crystal & case & theory & remark & result \\
\hline
amorphous In-Ga-Zn-O (In:Ga:Zn = 1:3:2) & O atom (bonded to 1 In and 2 Ga; 3.57 Å from the defect) at an O vacancy (charge +2; the missing O was bonded to 2 In and 2 Zn; nearest metals In at 2.0 Å, In at 2.2 Å, Zn at 2.7 Å, Zn at 3.2 Å and Zn at 3.7 Å) & r2SCAN meta-GGA & not checked against measurements; a learned potential made the glass; without the cell's charged background, about 0.2 eV higher per unit of positive charge; with the core hole its sign may differ & O 1s binding energy shift in the initial-state approximation, relative to the O mean in the pristine film -0.13 eV; initial-state ΔBE(O 1s) vs. the same atom without the defect -0.23 eV \\
amorphous In-Ga-Zn-O (In:Ga:Zn = 2:1:3) & hydroxyl's O at interstitial H (charge +1) & LAK ΔSCF on r²SCAN geometries & a learned potential made the glass; some sites include a lasting rearrangement of the glass & O 1s binding energy shift scatter (1σ, 8 sites) 0.48 eV \\
shorted metal/Al$_{0.86}$Sc$_{0.14}$N/metal structure ((0001)-oriented wurtzite film, Ru(0001) electrodes) & 8 cation planes thick, ordered alloy with zigzag chains of the rarer cation, hcp Ru strained to fit the film, abrupt single-domain model & PBEsol on r²SCAN+rVV10 geometries & not checked against measurements & normal component of the electric field within the film (negative if directed against the polarisation) 1.8 MV/cm \\
Si(100)-2×1:Cl, with a single Cl on every dimer atom & SnCl4 adsorbed, 1.18 nm² cell, gas at 10 Pa & transition-state theory on r²SCAN+rVV10 & not checked against measurements & log10 of the fractional coverage of physisorbed or chemisorbed intact molecules in equilibrium with the gas at 250 °C, not counting reactions -9.8 \\
the Σ51 (772)[1-10] symmetric tilt grain boundary in bcc Ta & - & r²SCAN + Landauer transport & this method missed its lab check; may depend on the cell's size & specific resistance (resistance × area) 0.806 fΩ m²; average probability of electron reflection 58.0 %; areal Landauer conductance 0.7198 ×10¹⁵ S/m² \\
bare Mo(110) slab & reaction MoOCl4 → MoOCl3* + Cl* at a full inhibitor layer of butanal (bound by butanal → C4H7O* + ½ H2; 5.9 per nm²), 1.54 nm² cell & optB88-vdW//r²SCAN+rVV10 & not checked against measurements; an unconfirmed saddle; the adsorbed precursor is ionized, so this holds only at about one per cell; the inhibitors move aside, over an unknown barrier & E$_{TS}$ − E$_{IS}$, with the adsorbed state as initial state (IS) 2.01 eV \\
aqueous conversion of [Ti(SO4)2(H2O)4] (pentagonal bipyramidal, singlet, ligand bound by 3 sulfuryl O) to [Ti(HSO4)2(OH)2(H2O)2] (octahedral, singlet, ligand bound by 2 sulfuryl O, protonated at sulfuryl O ×2) & balanced by liquid water; ligand, in any protonation state: sulfate & PBE0-D3(BJ)/SMD//B3LYP-D4 with no outer waters & not checked against measurements & standard Gibbs energy change at 25 °C -3.1 kJ/mol \\
zinc-blende boron monoarsenide & fluorine substitutional on arsenic (F$_{As}$), neutral, F relaxed off the site, 1e20 defects/cm³ & HSE06 (partly with r²SCAN force constants) + T-matrix and Boltzmann transport & the same calculation in r2SCAN missed its lab check; from a small supercell, whose images affect the defect strongly & mean phonon scattering rate at 1.5 THz due solely to defect-induced IFC changes 3.2 ns⁻¹; mean phonon scattering rate at 2 THz due solely to defect-induced IFC changes 300 ns⁻¹; mean phonon scattering rate at 3 THz due solely to defect-induced IFC changes 39 ns⁻¹; mean phonon scattering rate at 4 THz due solely to defect-induced IFC changes 100 ns⁻¹; mean phonon scattering rate at 6 THz due solely to defect-induced IFC changes 83 ns⁻¹; mean phonon scattering rate at 8 THz due solely to defect-induced IFC changes 88 ns⁻¹ \\